HSE06-D3(BJ)//r²SCAN+rVV10 gives the etch step (*Si)GeF3 + HCl(g) → *SiH + GeClF3(g) (HCl breaking the last Ge-Si back bond) on Si(111), with one H on each top Si atom (1.15 nm² cell) (remark: its k-points omit Γ, so the gap may be too wide) a lowest unoccupied eigenvalue of the reacted slab, referenced to the vacuum level, with no gas-phase products present of -3.45 eV.